First-principles data

According to PET-MAD-S 1.6 (machine-learned potential), Ga$_5$AlN$_3$As$_3$ (P31m, #157) has a shear modulus (Hill average) of 52.43 GPa, a Young's modulus (Hill average) of 134.4 GPa, an elastic constant C11 of 165.3 GPa, an elastic constant C12 of 65.91 GPa, an elastic constant C13 of 61.14 GPa and an elastic constant C33 of 224.6 GPa.
At the MACE-MPA-0 (machine-learned potential) level, Nb$_4$CoIr$_3$ (Pm, #6) shows a shear modulus (Hill average) of 64.74 GPa, a Young's modulus (Hill average) of 177.3 GPa, a highest zone-centre vibration of the computed cell of 204.3 cm⁻¹, a Poisson's ratio (Hill average) of 0.370, a longitudinal speed of sound in a polycrystal of 4.871 km/s and a transverse speed of sound in a polycrystal of 2.215 km/s.
At the EAM (force field) level, Fe$_2$Pd$_2$NiPt$_5$ (P1, #1) shows a shear modulus (Hill average) of 62.64 GPa, a Young's modulus (Hill average) of 173.0 GPa, a highest zone-centre vibration of the computed cell of 234.6 cm⁻¹, an energy of mixing from FePdNi3 and FePdPt3 in the P-1 structure of -21.29 meV/atom, a Poisson's ratio (Hill average) of 0.381 and a longitudinal speed of sound in a polycrystal of 4.429 km/s.
At the MACE-MPA-0 (machine-learned potential) level, MgHf$_2$Ir$_3$ (P4/mmm, #123) (remark: doubtful: it relaxed to a cell whose proportions differ from the given one's by over 8%) shows a shear modulus (Hill average) of 36.27 GPa, a Young's modulus (Hill average) of 101.7 GPa, an elastic constant C11 of 190.5 GPa, an elastic constant C12 of 184.2 GPa, an elastic constant C13 of 135.4 GPa and an elastic constant C33 of 253.6 GPa.